Calculated properties

Crystal & Symmetry & experiment & Functional & E$_{vac}$ − E$_{VBM}$ [eV] \\
\hline
(100) cubic lead(II) titanate surface & Pm-3m, cubic & PbTiO3 (P4mm): ionisation energy = 6.9 eV (valence band maximum relative to vacuum) & r2SCAN meta-GGA & 5.62 \\